Computed values

| compound | space group | theory | formation enthalpy [eV per atom] | experiment |
|---|---|---|---|---|
| BeB2 | Cmcm | r2SCAN+rVV10 | -0.10 | BeB2 (phase not stated): formation enthalpy -15.5 kcal/mol (298 K) |
| monoclinic AuO | C2/m | r2SCAN+rVV10 | -0.08 | - |
| trigonal RbCrCl3 | P3_121 | r2SCAN+U | -1.74 | - |
| triclinic Li3Fe5Mo2O10 | P-1 | r2SCAN+U | -1.77 | - |
| cubic KAlO2 | Fd-3m | r²SCAN | -2.73 | KAlO2 (Pbca): formation enthalpy -1141 kJ/mol (298 K) |
| monoclinic SrCoGeO4 | Cc | r2SCAN+U | -2.19 | - |
| MnV2O7 | C2/m | r2SCAN+U | -2.09 | - |
| tetragonal PaGeTe | I4/mmm | r²SCAN | -0.84 | - |